First-principles data

single gas-phase pair of neutral Sb and Re atoms, lowest-energy state found, with respect to the isolated atoms; scalar-relativistic r2SCAN (remark: not checked against measurements; lacks spin-orbit coupling, which matters here); interaction energy (1.1 Å apart): 192.4 eV; interaction energy (1.2 Å apart): 125.5 eV; interaction energy (1.3 Å apart): 82.40 eV; interaction energy (1.4 Å apart): 54.69 eV; interaction energy (1.5 Å apart): 35.67 eV; interaction energy (1.6 Å apart): 22.86 eV
single gas-phase pair of neutral C and Hf atoms, lowest-energy state found, with respect to the isolated atoms; scalar-relativistic CCSD(T) (remark: not checked against measurements); interaction energy (0.2 Å apart): 6928.9 eV; interaction energy (0.25 Å apart): 4204.7 eV; interaction energy (0.35 Å apart): 1847.6 eV; interaction energy (0.4 Å apart): 1277.1 eV; interaction energy (0.45 Å apart): 904.5 eV; interaction energy (0.5 Å apart): 656.4 eV
an isolated pair of neutral Ni and Au atoms, lowest electronic state found, relative to the separate atoms; scalar-relativistic Hartree-Fock (remark: not checked against measurements); interaction energy (0.35 Å apart): 7801.8 eV; interaction energy (0.4 Å apart): 5297.5 eV; interaction energy (0.45 Å apart): 3727.4 eV; interaction energy (0.5 Å apart): 2687.0 eV; interaction energy (0.6 Å apart): 1424.6 eV; interaction energy (0.7 Å apart): 778.1 eV
single gas-phase pair of neutral Kr and Ir atoms, lowest-energy state found, with respect to the isolated atoms; scalar-relativistic ωB97M-V (remark: not checked against measurements; lacks spin-orbit coupling, which matters here); interaction energy (1.8 Å apart): 6.122 eV; interaction energy (2 Å apart): 2.180 eV; interaction energy (2.2 Å apart): 0.825 eV; interaction energy (2.4 Å apart): 0.521 eV; interaction energy (2.6 Å apart): 0.274 eV; interaction energy (2.8 Å apart): 0.135 eV
single gas-phase pair of neutral Ca and Xe atoms, lowest-energy state found, with respect to the isolated atoms; scalar-relativistic ωB97M-V (remark: not checked against measurements); interaction energy (2 Å apart): 7.949 eV; interaction energy (2.2 Å apart): 4.324 eV; interaction energy (2.4 Å apart): 2.408 eV; interaction energy (2.6 Å apart): 1.398 eV; interaction energy (2.8 Å apart): 0.854 eV; interaction energy (3 Å apart): 0.543 eV
single gas-phase pair of neutral Be and In atoms, lowest-energy state found, with respect to the isolated atoms; scalar-relativistic LDA (remark: not checked against measurements); interaction energy (0.4 Å apart): 790.5 eV; interaction energy (0.45 Å apart): 580.2 eV; interaction energy (0.5 Å apart): 438.6 eV; interaction energy (0.6 Å apart): 263.4 eV; interaction energy (0.7 Å apart): 158.5 eV; interaction energy (0.8 Å apart): 96.69 eV
single gas-phase pair of neutral Cr and Ru atoms, lowest-energy state found, with respect to the isolated atoms; scalar-relativistic MP2 (remark: not checked against measurements); interaction energy (0.7 Å apart): 528.8 eV; interaction energy (0.8 Å apart): 292.9 eV; interaction energy (0.9 Å apart): 167.0 eV; interaction energy (1 Å apart): 96.31 eV; interaction energy (1.1 Å apart): 54.34 eV; interaction energy (2 Å apart): -0.435 eV
single gas-phase pair of neutral Y and Tc atoms, lowest-energy state found, with respect to the isolated atoms; scalar-relativistic Hartree-Fock (remark: not checked against measurements); interaction energy (0.7 Å apart): 830.0 eV; interaction energy (0.8 Å apart): 512.3 eV; interaction energy (0.9 Å apart): 314.0 eV; interaction energy (1 Å apart): 192.1 eV; interaction energy (1.1 Å apart): 118.7 eV; interaction energy (1.2 Å apart): 74.27 eV
single gas-phase pair of neutral C and Ru atoms, lowest-energy state found, with respect to the isolated atoms; scalar-relativistic ωB97M-V (remark: not checked against measurements); interaction energy (0.45 Å apart): 737.2 eV; interaction energy (0.5 Å apart): 545.9 eV; interaction energy (0.6 Å apart): 310.5 eV; interaction energy (0.7 Å apart): 176.2 eV; interaction energy (0.8 Å apart): 96.19 eV; interaction energy (0.9 Å apart): 50.44 eV
single gas-phase pair of neutral Al and Nb atoms, lowest-energy state found, with respect to the isolated atoms; scalar-relativistic r2SCAN (remark: not checked against measurements); interaction energy (1.1 Å apart): 68.27 eV; interaction energy (1.2 Å apart): 44.30 eV; interaction energy (1.3 Å apart): 28.84 eV; interaction energy (1.4 Å apart): 18.91 eV; interaction energy (1.5 Å apart): 12.13 eV; interaction energy (1.6 Å apart): 7.615 eV
single gas-phase pair of neutral He and Nb atoms, lowest-energy state found, with respect to the isolated atoms; scalar-relativistic MP2 (remark: not checked against measurements); interaction energy (0.07 Å apart): 9746.5 eV; interaction energy (0.1 Å apart): 5695.8 eV; interaction energy (0.125 Å apart): 3945.8 eV; interaction energy (0.15 Å apart): 2858.9 eV; interaction energy (0.2 Å apart): 1661.3 eV; interaction energy (0.25 Å apart): 1073.7 eV
single gas-phase pair of neutral Ta and Au atoms, lowest-energy state found, with respect to the isolated atoms; scalar-relativistic LDA (remark: not checked against measurements); interaction energy (1 Å apart): 300.7 eV
single gas-phase pair of neutral Mg and Pt atoms, lowest-energy state found, with respect to the isolated atoms; scalar-relativistic PBE0 (remark: not checked against measurements); interaction energy (0.25 Å apart): 8843.9 eV; interaction energy (0.3 Å apart): 5652.5 eV; interaction energy (0.35 Å apart): 3798.3 eV; interaction energy (0.4 Å apart): 2653.3 eV; interaction energy (0.45 Å apart): 1896.3 eV; interaction energy (0.5 Å apart): 1376.3 eV
single gas-phase pair of neutral Ti and Re atoms, lowest-energy state found, with respect to the isolated atoms; scalar-relativistic LDA (remark: not checked against measurements; lacks spin-orbit coupling, which matters here); interaction energy (1 Å apart): 121.1 eV; interaction energy (1.1 Å apart): 69.22 eV; interaction energy (1.2 Å apart): 37.71 eV; interaction energy (1.3 Å apart): 18.44 eV; interaction energy (1.4 Å apart): 6.903 eV; interaction energy (1.5 Å apart): 0.318 eV
single gas-phase pair of neutral Sc and Te atoms, lowest-energy state found, with respect to the isolated atoms; scalar-relativistic ωB97M-V (remark: not checked against measurements); interaction energy (0.25 Å apart): 11137.7 eV; interaction energy (0.3 Å apart): 7220.9 eV; interaction energy (0.35 Å apart): 4870.3 eV; interaction energy (0.4 Å apart): 3421.3 eV; interaction energy (0.45 Å apart): 2489.2 eV; interaction energy (0.5 Å apart): 1860.3 eV
single gas-phase pair of neutral Be and Os atoms, lowest-energy state found, with respect to the isolated atoms; scalar-relativistic MP2 (remark: not checked against measurements); interaction energy (0.15 Å apart): 8881.4 eV; interaction energy (0.2 Å apart): 4889.1 eV; interaction energy (0.25 Å apart): 2975.5 eV; interaction energy (0.3 Å apart): 1945.9 eV; interaction energy (0.35 Å apart): 1325.4 eV; interaction energy (0.4 Å apart): 924.5 eV